DFT results

| formula | system | method | remark | Hf 4f7/2 BE (vs. E_vac of the adsorbate-free surface, one-point calibration to experiment) [eV] |
|---|---|---|---|---|
| amorphous SiO2 with 4.1 Si-CH3 per nm² | Hf atom (bonded to 4 Cl, and to 2 O of the surface) of intact adsorbed HfCl4, coverage 0.69 per nm² | PBEsol ΔSCF on r2SCAN+rVV10 geometries | its lab check passed, but had no case like this; one small patch, and a learned potential made the glass; its calibration, in a metal, may not carry over; at best metastable, as a reacted form is lower; less sure for a transition metal in a compound | 21.77 |
| hydroxylated monoclinic HfO₂(1̄11) surface (2.3 terminal OH/nm², 2.3 bridging OH/nm²) | surface Hf atom (bonded to 6 O, and to Br of the adsorbate; 1.9 Å below the adsorbate-free surface's top heavy atom) beside the adsorbed product of the step O-HfBr3* + H2O → O-HfBr2(OH)* + HBr (earlier: HfBr4 binds at O-H and loses Br as HBr), θ = 0.76 nm⁻² | r2SCAN ΔSCF on r2SCAN+rVV10 geometries | its lab check passed, but had no case like this; its calibration, in a metal, may not carry over; the product may have lower forms; less sure for a transition metal in a compound | 21.47 |